Calculated properties

CHGNet 0.3.0 (machine-learned potential) gives La$_2$MnO$_6$Ti in #123 a volume of 12.6 Å³ per atom.